Q: What does LAK + defect scattering theory give for off-center N on the W site in W (tungsten) in Im-3m, cubic (remark: spin-orbit coupling would change it)?
A: The dρ_0/dc (c → 0) is 15.9 μΩ cm per at.%.

Task: estimate the ωB97M-V//r2SCAN+rVV10 result for the reaction O-ZrCl3* + NH3 → O-ZrCl2(NH2)* + HCl (co-reactant's ligand exchange; following O-H* + ZrCl4 → O-ZrCl3* + HCl; the grafted Zr is bonded to one O and one OH of the surface) on OH-terminated α-cristobalite SiO2(101), 4.9 single SiOH/nm² (A = 1.63 nm² per surface cell) (remark: r2SCAN+rVV10 missed its lab check on barriers).
Answer: ΔE‡ (from the adsorbed state) 1.95 eV, transition-state energy relative to the separated reactants 0.74 eV, Ea,rev (from adsorbed products) 0.03 eV and overall activation energy, largest rise from any state to a later one, with desorption included 2.12 eV

Task: estimate the r2SCAN with half a core hole result for an O atom (neighbours Ga at 1.84 Å (which has 4 O), Ga at 1.86 Å (4 O), In at 2.18 Å (5 O)) in InGaZnO4 (amorphous, quench rate = 3 K/ps) (non-defective cell, melt-quench realization 3, spectrum broadened by 1 eV, photon energies calibrated using the experimental ZnO peak) (remark: not checked against measurements; a learned potential made the glass).
Answer: σ_abs at the only O K-edge peak 1.20 Mb

Q: What does ωB97M-V//ωB97X-D3(BJ) give for gaseous AlCl(NEt2)⁺ (cation of: chloro(diethylamido)aluminium)?
A: The spin multiplicity of the ground state is 1.

Q: What does r2SCAN+rVV10 give for the reaction aniline → NHPh* + H* (dissociative adsorption) on clean Mo(110) (A = 1.12 nm² per surface cell)?
A: The ZPE(TS) − ZPE(adsorbed state) is -0.20 eV, the zero-point correction to ETS, with the separated reactants as the zero of energy is -0.27 eV, the ZPE(adsorbed state before reaction) − ZPE(separated reactants) is -0.07 eV and the ZPE correction to the reaction energy, separated reactants → product is -0.21 eV.

Q: What does ωB97M-V//ωB97X-D3(BJ) give for gaseous TaO(NH2)2 (name: diamidooxotantalum) (remark: not checked against measurements)?
A: The ionisation energy (vertical) is 7.58 eV, the adiabatic ionization energy (AIE) is 7.13 eV, the VEA is 0.70 eV, the EA_adiab is 0.77 eV and the anion vertical detachment energy is 0.82 eV.

Q: What does optB88-vdW//rev-vdW-DF2 give for formation of cyclo[CH(Si)CHCHCHCH]* and H* from cyclo[CH(SiH)CHCHCHCH]* on the CoSi2(110) facet with Co/Si termination (remark: the same calculation in rev-vdW-DF2 missed its lab check; the saddle has no imaginary mode on a rigid slab)?
A: The activation energy from the adsorbed reactant is 0.51 eV.

Task: estimate the rev-vdW-DF2 result for MoO2Cl on Si-terminated tetragonal MoSi2(112) in the presence of preadsorbed oxygen (12.1 × 10¹⁴ atoms/cm²) (in-plane cell area 1.24 nm²) (remark: the surface itself rearranges; the layer rearranges into a higher form than its reference, and a lower one may exist; the layer has a lower arrangement that the search missed; may include a further rebuilding of the surface).
Answer: adsorbate net charge from Bader charge analysis -1.80 e, work function change upon adsorption, ΔΦ 0.28 eV and highest harmonic vibrational frequency of the adsorbate 720 1/cm

Q: What does DD-PBE0 on r2SCAN+rVV10 geometries give for TiO2 (anatase, 8 f.u.) with Ti partially replaced by 1 Al and 1 P (most stable arrangement identified, P1 cell fully relaxed at 0 GPa) (remark: not checked against measurements)?
A: The calculated energy band gap is 3.77 eV.

Q: What does rev-vdW-DF2 give for CH3CH2CH2* → CH3CH2CH* + H* on the Al-terminated θ-CuAl2(001) surface?
A: The TS C···H distance (bond cleavage) is 1.78 Å, the imaginary frequency of the transition state (magnitude, rigid slab) is 1000 1/cm, the q_ads(TS), net Bader charge is -1.40 e and the ZPE difference between transition state and initial state is -0.18 eV.

Task: estimate the LC-ωPBE-D3(BJ)/SMD//B3LYP-D4 result for the aqueous cleavage of the Si-O bond of Si(OH)F2-OSiH3 (a cluster model of SiO2) by H2PO4⁻ (3 further explicit waters, etchant at 1 mol/L, an alternative to the lowest path found, associative path) (remark: this method missed its lab check).
Answer: Gibbs energy of activation at 25 °C taken as the largest increase from the reactants or any preceding minimum 42.1 kJ/mol

Q: What does ωB97M-V//ωB97X-D3(BJ) give for the gas-phase dissociative electron attachment e⁻ + Si(allyl)H3 → SiH3⁻ + allyl (remark: not checked against measurements)?
A: The thermochemical threshold at 0 K is 1.65 eV.